formula  case  method  remark  ¹⁷O quadrupolar coupling constant C_Q [MHz]
low-density amorphous InGaZnO4 (5.24 g/cm³)  O atom (bonded to 3 In and 1 Ga at 1.89 to 2.29 Å), melt-quench model no. 6, without defects  r2SCAN with semicore states  such values missed their lab check; a learned potential made the glass  2.24